First-principles data

Task: estimate the GGA-PBEsol result for a neutral silicon monovacancy (site 2 of 12) in GeSi3 (Pm) (32-atom supercell, Ge-rich conditions).
Answer: formation energy 2.6 eV

Task: estimate the r²SCAN+D4 result for a neutral sulfur monovacancy (site 4 of 6) in Cd3MgS3Te (Cm) (32-atom host supercell, chemical potentials taken from the elemental phases).
Answer: formation energy 3.0 eV

Q: What does r²SCAN+D3(BJ) give for a neutral Te vacancy in a sheet of Ga2TeSe (32-atom cell, from the pure elements) (remark: doubtful: it includes the strain energy of another functional's geometry)?
A: The formation energy is 2.6 eV.

Q: What does HSE give for a neutral P vacancy in Al4PAs3 (Pm) (32-atom cell, from the pure elements)?
A: The formation energy is 4.7 eV.

Q: What does HSE give for neutral sulfur on the gold site in AuC2SV4 (P-6m2) (32-atom host supercell, chemical potentials taken from the elemental phases) (remark: doubtful: it includes the strain energy of another functional's geometry)?
A: The formation energy is -0.3 eV.

Task: estimate the GGA-PBEsol result for a neutral Li-on-Na antisite in NaLiTa2S4 (P-3m1) (72-atom cell, from the pure elements).
Answer: formation energy -0.2 eV

Task: estimate the r²SCAN result for a neutral Cu vacancy (site 1 of 3) in Rh3Cu5 (R-3m) (32-atom cell, Cu-rich).
Answer: formation energy 1.7 eV

Q: What does r²SCAN-L give for a neutral Rh vacancy in TiRhAs (P31m) (27-atom cell, from the pure elements) (remark: doubtful: it includes the strain energy of another functional's geometry)?
A: The formation energy is 0.8 eV.